Computed values

Formula, Symmetry, Theory, "Energy of mixing ΔE_mix (reference states: CsAg3Se2 and RbAg3Se2, both in space group C2/m) [meV per atom]"
CsRbAg6Se4, Cm, DFT-PBEsol, 1.619